## Y3SbO7 (Cmcm), Sb 3d5/2 core level
HSE results
binding energy from the valence band top: 525.06 eV

## Sn3Se2S2 (C2/m), at 300 K
r2SCAN+rVV10 results
lattice thermal conductivity: 2.2 W/(m K)
isotopically pure lattice thermal conductivity: 2.2 W/(m K)
lattice thermal conductivity in 100 nm grains: 1.6 W/(m K)
lattice thermal diffusivity: 1.5 mm²/s
isochoric heat capacity: 1.41 MJ/(m³ K)
heat capacity weighted anharmonic linewidth percent of frequency: 2.0

## Ca3PbH2 (Cmcm)
r²SCAN results
isochoric specific heat at 298 K: 0.322 J/(g K)

## SrCuSeF (P4/nmm)
r2SCAN + SOC results
undoped conductivity over relaxation time (a, 900 K): 0.00021 ×10¹⁸ per Ω m s
undoped conductivity over relaxation time (c, 900 K): 0.00011 ×10¹⁸ per Ω m s

## Li3As (P63/mmc)
r²SCAN results
electron Frohlich coupling: 0.645
electron polaron binding: 27 meV
electron polaron mass: 0.34 m_e
hole Frohlich coupling: 1.10
hole polaron binding: 46 meV
hole polaron mass: 1.3 m_e

## Ruddlesden-Popper SrLa2Al2O7, 300 K
r²SCAN results
frequency below which heat is carried (50%): 80 cm-1
frequency below which heat is carried (90%): 415 cm-1

## wurtzite AlAs (P63mc), 300 K
r²SCAN results
lattice thermal conductivity: 86 W/(m K)
isotopically pure lattice thermal conductivity: 86 W/(m K)
lattice thermal conductivity in 100 nm grains: 25 W/(m K)
lattice thermal diffusivity: 54 mm²/s
isochoric heat capacity: 1.59 MJ/(m³ K)
heat capacity weighted anharmonic linewidth percent of frequency: 0.29
measured: AlAs (F-43m): thermal conductivity = 0.91 W/(cm K)

## Ba5P2OS (Cmc21)
r2SCAN+rVV10 results
spontaneous polarisation: 21.0 μC/cm²
switching barrier upper bound: 44.6 meV/atom
polar well depth upper bound: 44.6 meV/atom
ideal switching field upper bound: 28.4 MV/cm
non-polar reference's energy above the crystal: 44.6 meV/atom

## LiScP2O7 (P21), holes
HSE06 + SOC results
remark: The holes are so heavy that they may hop rather than move in bands, which the calculation assumes
Seebeck coefficient at 300 K (doping 1e+18 per cm³): 785 μV/K
Seebeck coefficient at 300 K (doping 1e+19 per cm³): 586 μV/K
Seebeck coefficient at 300 K (doping 1e+20 per cm³): 388 μV/K
Seebeck coefficient at 300 K (doping 1e+21 per cm³): 190 μV/K

## ZnInMoF6 (P312), 300 K
r2SCAN+U results
median speed (heat carriers along the worst direction): 0.92 km/s
median lifetime (heat carriers along the worst direction): 3.2 ps

## spinel CdSc2S4
r²SCAN results
formation energy: -1.82 eV per atom

## AgIn2PSe2 (I-4m2)
r2SCAN+rVV10 and r2SCAN results
largest longitudinal e: 0.23 C/m²
largest longitudinal d: 5.5 pC/N
largest shear d: 11.2 pC/N
size of hydrostatic d: 0.0 pC/N
largest longitudinal g: 51.0 mV m/N
largest thickness coupling k2: 0.6 %

## K2Cu2ThS4 (C2/m), at 300 K
r²SCAN results
cubic forces at classical thermal displacements percent of harmonic: 23
four phonon percent of heat carrying phonons scattering: 17
tunnelling percent of conductivity: 9

## Cs5GeAs3 (Pnma)
r2SCAN+rVV10 results
mean on site force constant (Cs): 29 N/m
mean on site force constant (Ge): 165 N/m
mean on site force constant (As): 77 N/m

## Ti2Sn (P63/mmc)
r2SCAN + SOC results
remark: The undoped crystal's own electrons and holes change the coefficient by 10 μV/K or more up to 10²¹ per cm³ at 300 K, up to 10²¹ at 600 K and up to 10²¹ at 900 K, and the second set's often at heavier doping and lower temperature too. Those values hang on the overlap, and on giving electrons and holes the same relaxation time. HSE06 gives these bands no gap
undoped Seebeck coefficient (a, 300 K): 16 μV/K
undoped Seebeck coefficient (a, 600 K): 0 μV/K
undoped Seebeck coefficient (a, 900 K): -6 μV/K
undoped Seebeck coefficient (c, 300 K): 17 μV/K
undoped Seebeck coefficient (c, 600 K): 13 μV/K
undoped Seebeck coefficient (c, 900 K): 17 μV/K

## (NH4)2NaGaF6 (Fm-3m), electrons
r2SCAN + SOC results
Seebeck coefficient at 300 K (doping 1e+18 per cm³): -416 μV/K
Seebeck coefficient at 300 K (doping 1e+19 per cm³): -224 μV/K
Seebeck coefficient at 300 K (doping 1e+20 per cm³): -74 μV/K

## Ca2ScTaO6 (P21/m), at 600 K
r²SCAN results
lattice thermal conductivity: 2.5 W/(m K)
isotopically pure lattice thermal conductivity: 2.5 W/(m K)
lattice thermal conductivity in 100 nm grains: 2.2 W/(m K)
lattice thermal diffusivity: 0.78 mm²/s
isochoric heat capacity: 3.17 MJ/(m³ K)
heat capacity weighted anharmonic linewidth percent of frequency: 5.4

## Zn4P6N12S (I-43m)
r²SCAN results
isochoric specific heat at 298 K: 0.527 J/(g K)

## BaAu2(SO4)4 (C2/m), 600 K
r²SCAN results
median speed (heat carriers along the worst direction): 0.88 km/s
median lifetime (heat carriers along the worst direction): 2.9 ps

## Ag3Bi3SnSe8 (R-3m), electron carriers
r2SCAN + SOC results
remark: The undoped crystal's own electrons and holes change the coefficient by 10 μV/K or more up to 10¹⁹ per cm³ at 300 K, up to 10²⁰ at 600 K and up to 10²⁰ at 900 K, and the second set's often at heavier doping and lower temperature too. Those values, of which some even have their sign reversed, hang on the gap, and on giving electrons and holes the same relaxation time. r2SCAN usually makes a gap too narrow. HSE06 gives these bands a gap of 0.45 eV
highest power factor over relaxation time (with a coefficient of at least 100 microvolt per K, 300 K): 3.0 ×10¹⁰ W/(m K² s)
highest power factor over relaxation time (with a coefficient of at least 100 microvolt per K, 600 K): 17 ×10¹⁰ W/(m K² s)

## Hf7TiO16 (P1)
r²SCAN results
isochoric specific heat at 298 K: 0.290 J/(g K)

## Cu3PO4 (I-42m), hole-type charge carriers
HSE06 + SOC results
Seebeck coefficient at 600 K (doping 1e+18 per cm³): 802 μV/K
Seebeck coefficient at 600 K (doping 1e+19 per cm³): 604 μV/K
Seebeck coefficient at 600 K (doping 1e+20 per cm³): 406 μV/K
Seebeck coefficient at 600 K (doping 1e+21 per cm³): 212 μV/K

## SrP (P-62m)
r2SCAN + SOC results
remark: The undoped crystal's own electrons and holes change the coefficient by 10 μV/K or more up to 10¹⁹ per cm³ at 900 K, and the second set's often at heavier doping and lower temperature too. Those values hang on the gap, and on giving electrons and holes the same relaxation time. r2SCAN usually makes a gap too narrow. HSE06 gives these bands a gap of 1.12 eV
undoped conductivity over relaxation time (600 K): 0.0040 ×10¹⁸ per Ω m s
undoped conductivity over relaxation time (900 K): 0.084 ×10¹⁸ per Ω m s

## Ba3In(BO3)3 (R-3)
r²SCAN results
mean phonon frequency (Ba): 107 cm-1
mean phonon frequency (In): 170 cm-1
mean phonon frequency (B): 886 cm-1
mean phonon frequency (O): 454 cm-1